Task: estimate the r2SCAN+rVV10 result for a free-standing (011) film of 12 cation layers cut from polar orthorhombic (Pca21) HfO2 (polar axis c, with 3 H2O taken up on each face and 1 × (H⁺ taken off on the positive face and H⁺ added on the negative face) per 37 Å² cell) (remark: not checked against measurements; some molecules are loosely bound and turn easily; sensitive to the arrangement of H).
Answer: vacuum level offset ΔE_vac (positive polar face minus negative polar face) 0.07 eV and IE shift vs. bare film (from bulk Ev, avg. of both faces) -0.14 eV